{"formula": "DyCu2Si2", "sg": "#139", "xc": "r²SCAN", "mean Bader basin volume (Dy) [Å³]": 15.9, "mean Bader basin volume (Cu) [Å³]": 13.8, "mean Bader basin volume (Si) [Å³]": 17.0}
{"formula": "Sc4RhGa2Al", "sg": "R-3m", "xc": "r²SCAN", "field gradient Vzz (Rh) [×10²¹ V/m²]": 4.48, "field gradient's asymmetry (Rh)": 0.00, "field gradient Vzz (Ga) [×10²¹ V/m²]": 0.57, "field gradient's asymmetry (Ga)": 0.00, "quadrupole coupling size (Ga) [MHz]": 2.34, "highest NQR line (Ga) [MHz]": 1.17}
{"formula": "ZrPt5Ga", "sg": "#123", "xc": "r²SCAN", "reflectance (450 nm) [%]": 65, "reflectance (550 nm) [%]": 62, "reflectance (633 nm) [%]": 59, "reflectance (650 nm) [%]": 58}
{"formula": "Sr2Ir3As4", "sg": "#69", "xc": "r²SCAN", "mean interband ε2 from 800 to 2500 nm": 6.2}
{"formula": "RhPdCuSn", "sg": "F-43m", "xc": "r²SCAN", "unscreened plasma energy of free electrons [eV]": 5.95, "lowest plasmon [eV]": 13.31, "plasmonic quality −ε1/ε2 at 633 nm": 0.37, "sunlight absorbed by an opaque piece [%]": 40, "daylight through a 10 nm film [%]": 36, "mean interband ε2 from 800 to 2500 nm": 18}
{"formula": "SrSc5In3", "sg": "P63/mcm", "xc": "r²SCAN", "field gradient Vzz (Sr) [×10²¹ V/m²]": 5.11, "field gradient's asymmetry (Sr)": 0.00, "quadrupole coupling size (Sr) [MHz]": 37.7, "highest NQR line (Sr) [MHz]": 6.28, "field gradient Vzz (In) [×10²¹ V/m²]": -5.80, "field gradient's asymmetry (In)": 0.59}
{"formula": "Tl3Bi2PuSe6", "sg": "#12", "xc": "r2SCAN+rVV10 shifted to the HSE06 gap", "theoretical onset above band gap [eV]": 0.82, "onset of direct absorption at 10 per μm [eV]": 2.56, "direct absorption at 589 nm [per μm]": 1.8, "efficiency of an ideal solar cell 0.5 μm thick by direct absorption [%]": 10.8}
{"formula": "KLi2As", "sg": "#59", "xc": "r2SCAN + spin-orbit coupling", "valence spin splitting [meV]": 0.00, "valence spin splitting coefficient α [eV Å]": 0.00, "conduction spin splitting [meV]": 0.00, "conduction spin splitting coefficient α [eV Å]": 0.00}